DFT results

NiCuAl₂ (space group Fm3̄m), Zn_Al, on 1 of 16 sublattice sites | SOGGA | electronic density of states near the Fermi level (within about 0.4 eV): 0.251 states/eV per atom
palladium silicide (space group P31m), Ca_Pd (4-fold site), on 1 of 18 sublattice sites | AM05 | electronic density of states near the Fermi level (within about 0.4 eV): 0.271 states/eV per atom
Ca2Cu3Al (space group P63/mmc) | OFR2 | electronic density of states near the Fermi level (within about 0.4 eV): 0.475 states/eV per atom
Ca3LaNi8 (space group R3m), neutral Ca vacancy (next to 4 Ca and 12 Ni), 36-atom cell | HSE06 hybrid DFT | electronic density of states near the Fermi level (within about 0.4 eV): 0.431 states/eV per atom
Pt₄PdCu₄ (space group I4/mmm), Hᵢ⁰, calculated in a cell of 27 atoms | r2SCAN meta-GGA | electronic density of states near the Fermi level (within about 0.4 eV): 0.682 states/eV per atom
Ni₂In₃Bi (space group Fmm2) | DFT (PBEsol) | electronic density of states near the Fermi level (within about 0.4 eV): 0.488 states/eV per atom
Fr₂WF₆ (space group Fm3̄m), Sb_W, on 1 of 4 sublattice sites | DFT (PBEsol) | electronic density of states near the Fermi level (within about 0.4 eV): 0.701 states/eV per atom
TiCu3O4 (space group Cm), Ni substituting for Cu (3-fold site), 1 in 9 | r2SCAN+rVV10 (remark: doubtful: the average over energy may be far from the value at the Fermi level itself, and can even change the other way) | electronic density of states near the Fermi level (within about 0.4 eV): 0.280 states/eV per atom | DOS spin polarization near E_F: -16.04 %
HfPd₂Si₂ (space group I4/mmm) | DFT (PBEsol) | electronic density of states near the Fermi level (within about 0.4 eV): 0.470 states/eV per atom
Zr₃MoRh₂ (space group P3̄m1), Au_Rh (site 1 of 3), on 1 of 12 sublattice sites | HSE06 hybrid DFT | electronic density of states near the Fermi level (within about 0.4 eV): 0.437 states/eV per atom
TaW₂ (space group P6₃/mmc) | rMS-RPBEl | electronic density of states near the Fermi level (within about 0.4 eV): 0.806 states/eV per atom
Ga2Al4N3As3 (space group P3m1), neutral N vacancy (next to 4 Al), 36-atom cell | r2SCAN meta-GGA | electronic density of states near the Fermi level (within about 0.4 eV): 0.146 states/eV per atom